Simulation summary

At the DFT-r2SCAN level, a freestanding 2.27 nm thick membrane with (111) surface orientation, made of cubic copper (Fm-3m, No. 225) (11 atomic layers) shows a relaxed interlayer spacing (layers 1 and 2 from the top) of 2.050 Å, a relaxed interlayer spacing (layers 2 and 3 from the top) of 2.059 Å and a relaxed interlayer spacing (layers 3 and 4 from the top) of 2.064 Å. At the B2GP-PLYP-D3(BJ)//ωB97X-D3(BJ) level, the dissociation of HfH2F into HfH2 and F in the gas phase (remark: not checked against measurements; a structure keeps a stray imaginary mode) shows a bond dissociation energy at 0 K of 7.15 eV. According to r2SCAN+rVV10, AlMe2(OiPr) adsorbed on dried amorphous SiO2, with strained, exposed Si and 1.4 free OH per nm² (coverage 0.69 per nm², intact) (remark: one small patch, and a learned potential made the glass; the surface is metastable, as it has a lower form; at best metastable, as a reacted form is lower in r2SCAN+rVV10) has a shortest bond from adsorbate Al to surface O of 1.93 Å, a shortest bond from adsorbate O to surface Si of 1.76 Å, a largest change in Al-O bond length on adsorption of 0.183 Å, a largest change in C-O bond length on adsorption of 0.082 Å and a largest change in C-H bond length on adsorption of -0.014 Å. According to DFT-r2SCAN, polar orthorhombic (Pca21) Hf0.5Zr0.5O2 with Y on 6.25% of the cation sites and compensating vacancies on 1.56% of the O sites ((001) film at -1% biaxial strain, one quasi-random Hf15Zr15Y2O63 cell, single domain, axis 1 the long one and 3 along the polarization as counted from fluorite) (remark: not checked against measurements) has an elastic constant C11 of 394 GPa, an elastic constant C22 of 392 GPa, an elastic constant C33 of 400 GPa, an elastic constant C23 of 137 GPa, an elastic constant C13 of 123 GPa and an elastic constant C12 of 167 GPa. According to DFT-PBEsol, interstitial O at the ⟨100⟩ edge dislocation in Mo (Im-3m) (Burgers vector ⟨100⟩, line along ⟨011⟩, glide plane (011), one defect per 8.9 Å of line) (remark: the same calculation in r2SCAN missed its lab check in other metals) has a binding energy to the dislocation (positive if they attract) of 3.30 eV. At the rev-vdW-DF2 level, the CH3N(C)CH2C(CH)O/Ni(111) adsorption system (remark: this method missed its lab check) shows a formation energy (against CH4(g), NH3(g), H2O(g) and H2(g)) of 5.49 eV. According to HISS, low-density a-InGaZnO4 (4.75 g/cm³) with interstitial Cl (at a site where it rests at charge -1 as a chloride ion, with Cl bonded to Zn at 2.36 Å, Zn at 2.37 Å, Fermi level at the conduction band minimum, against ½Cl2) (remark: a learned potential made the glass; not checked against measurements; one site in one model) has a formation energy (charge -1) of -1.92 eV. According to detailed balance with unit sticking on r2SCAN+rVV10//rev-vdW-DF2, the CH2CHCCH/Rh(211) adsorption system (remark: the same calculation in rev-vdW-DF2 missed its lab check on binding energies; the slab's lower magnetic state isn't used) has a log10 of the desorption rate constant in s⁻¹ (200 °C) of -27.3, a log10 of the desorption rate constant in s⁻¹ (300 °C) of -19.2 and a log10 of the desorption rate constant in s⁻¹ (400 °C) of -13.5.